Simulation summary

Crystal & Symmetry & Case & Method & Surface energy [J/m²] \\
\hline
rhombohedral YHf3O3N3 & R-3, no. 148 & (40-41) slab & r2SCAN & 1.3 \\
KBaBi & F-43m & (211) surface & r2SCAN & 0.4 \\
tetragonal YNiZnSi2 & I-4m2, no. 119 & (103) slab, spin polarisation off & PBEsol & 1.5 \\
triclinic Ir4Ge3As2Se3 & P1, no. 1 & (100) slab & r2SCAN+rVV10 & 1.2 \\